AsSe2 [C2/m], sheet, 5 layers by rVV10 → calculated band gap 0.53 eV
WAs₂ [C2/m], substitutional selenium impurity at the tungsten site, site fraction 1/12 by LDA → density of states within about 0.4 eV of the Fermi level 0.402 states/eV per atom
NiGe [P4/nmm], (001) surface, 19.2 Å film by PBEsol → work function 4.69 eV
Ti₄Ir₇Si₆ [Im-3m], substitutional scandium impurity at the titanium site, site fraction 1/8 by PBEsol → density of states within about 0.4 eV of the Fermi level 0.476 states/eV per atom
TiPt₃, (100)-oriented film, ~8 Å thick, outermost Pt replaced by Ir by r2SCAN → density of states within about 0.2 eV of the Fermi level 0.828 states/eV per atom
Ca₂Zn₂SO₃ [Pmm2] by optB88-vdW+U → hole mass (harmonic mean over directions) 0.538 m_e
Sc₃RuGa₂Al₃ [P-62m] by HSE06 → density of states within about 0.2 eV of the Fermi level 0.397 states/eV per atom
In₇NP₆ [Cm], substitutional tin impurity at the phosphorus site (site 3 of 3), site fraction 1/12 by r2SCAN → substitution energy 1.87 eV